When a Sb atom occupying an As lattice site in BaTaRuAs2 [I-4m2] (1 of 10 replaced) is calculated with r2SCAN meta-GGA, the lattice constant a is 3.990 Å, the lattice constant c is 14.30 Å, the mean distance from the doped site to its 4 nearest neighbours is 2.710 Å and the change in volume per atom is 1.697 %.